Computed values

r2SCAN run on strontium platinum boride SrPt₄B₄ (I4/m, No. 87) finished: calculated band gap = 0.00 eV
r2SCAN run on GaBaAsF (P4/nmm, No. 129) finished: wavelength (dip in reflectance) = 740 nm, reflectance (dip in reflectance) = 22 %
r²SCAN+rVV10 run on barium tin telluride BaSnTe₃ (C2/m, No. 12) finished: volume = 38.7 Å³ per atom
r2SCAN run on ScPd₃Au₂ intermetallic (Cmmm, No. 65) finished: elastic constant (C44) = 66.6 GPa, elastic constant (C55) = 82.1 GPa, elastic constant (C66) = 69.3 GPa
r²SCAN+U run on NaFePO₄F (C2/c, No. 15) finished: magnetic moment = 0.00 μB per atom
r2SCAN run on SrZn(CO3)2 (R-3) finished: electron mass (in the ab plane) = 0.76 m_e, electron mass (along c) = 1.9 m_e
r2SCAN run on lithium niobium oxide LiNb₂O₄ (Pnnm, No. 58) finished: mean Bader charge (Li) = 0.91 e, mean Bader charge (Nb) = 2.03 e, mean Bader charge (O) = -1.24 e
r²SCAN+rVV10 run on C₅H₄BrNO₃ (Pna2₁, No. 33) finished: electron effective mass = 5.60 electron masses